[Stillinger-Weber (force field)] MoTe2, sheet: mean in-plane stiffness (2D Young's modulus) = 80.40 N/m
[GGA-PBE] Mo2Se3S, sheet: mean in-plane stiffness (2D Young's modulus) = 109.0 N/m
[GGA-PBEsol] BP, atomically thin sheet: mean in-plane stiffness (2D Young's modulus) = 135.7 N/m
[GGA-PBEsol] WSeTe, atomically thin sheet: mean in-plane stiffness (2D Young's modulus) = 111.5 N/m
[Stillinger-Weber (force field)] MoWTe4, atomically thin sheet: mean in-plane stiffness (2D Young's modulus) = 82.13 N/m
[PET-OMat-S (machine-learned potential)] NbTe2, atomically thin sheet: mean in-plane stiffness (2D Young's modulus) = 28.26 N/m
[GGA-PBE] GaInS2, atomically thin sheet: mean in-plane stiffness (2D Young's modulus) = 62.41 N/m
[GGA-PBEsol] PbCl2, atomically thin sheet: mean in-plane stiffness (2D Young's modulus) = 15.80 N/m
[PET-OMat-S (machine-learned potential)] GaSe, atomically thin sheet: mean in-plane stiffness (2D Young's modulus) = 63.15 N/m
[MACE-MPA-0 (machine-learned potential)] InS, atomically thin sheet: mean in-plane stiffness (2D Young's modulus) = 58.99 N/m
[LDA] GeBi2Se2Te2, atomically thin sheet: mean in-plane stiffness (2D Young's modulus) = 84.40 N/m
[GGA-PBE] BiInPF, atomically thin sheet: mean in-plane stiffness (2D Young's modulus) = 40.84 N/m
[PET-OMAD-S (machine-learned potential)] W2MoSe6, atomically thin sheet: mean in-plane stiffness (2D Young's modulus) = 110.6 N/m
[LDA] Ga2TeSe, sheet: mean in-plane stiffness (2D Young's modulus) = 68.68 N/m
[r²SCAN] CoCl2, atomically thin sheet: mean in-plane stiffness (2D Young's modulus) = 39.74 N/m, largest single-site spin moment (m_max) = 2.629 Bohr magnetons
[PET-OMat-S (machine-learned potential)] GaGeTe, atomically thin sheet: mean in-plane stiffness (2D Young's modulus) = 89.58 N/m
[PET-MAD-S 1.6 (machine-learned potential)] HfSSe, atomically thin sheet: mean in-plane stiffness (2D Young's modulus) = 68.82 N/m
[GGA-PBEsol] Al2SeS, sheet: mean in-plane stiffness (2D Young's modulus) = 76.20 N/m
[PET-OMat-S+D3(BJ) (machine-learned potential)] ZrSSe, atomically thin sheet: mean in-plane stiffness (2D Young's modulus) = 70.99 N/m
[GGA-PBE] InBiPCl, sheet: mean in-plane stiffness (2D Young's modulus) = 36.02 N/m
[GGA-PBEsol] Bi2Te3, atomically thin sheet: mean in-plane stiffness (2D Young's modulus) = 52.30 N/m
[GGA-PBE] PtSe2, atomically thin sheet: mean in-plane stiffness (2D Young's modulus) = 66.04 N/m
[PET-OMat-S (machine-learned potential)] ReSSe, sheet: mean in-plane stiffness (2D Young's modulus) = 45.78 N/m
[Stillinger-Weber (force field)] MoSSe, atomically thin sheet: mean in-plane stiffness (2D Young's modulus) = 96.61 N/m
[GGA-PBE] WS2, atomically thin sheet: mean in-plane stiffness (2D Young's modulus) = 138.5 N/m
[r²SCAN] GeTe, sheet: mean in-plane stiffness (2D Young's modulus) = 30.83 N/m
[MACE-MPA-0 (machine-learned potential)] Sc2Te3, atomically thin sheet: mean in-plane stiffness (2D Young's modulus) = 63.22 N/m
[PET-OMAD-S (machine-learned potential)] SnGeTe2, atomically thin sheet: mean in-plane stiffness (2D Young's modulus) = 30.82 N/m
[AM05] NaSbBr4, atomically thin sheet: mean in-plane stiffness (2D Young's modulus) = 13.74 N/m
[LDA] ZrS2, atomically thin sheet: mean in-plane stiffness (2D Young's modulus) = 77.68 N/m
[GGA-PBE] BiSbS3, sheet: mean in-plane stiffness (2D Young's modulus) = 69.73 N/m
[PW91] HfS2, atomically thin sheet: mean in-plane stiffness (2D Young's modulus) = 77.86 N/m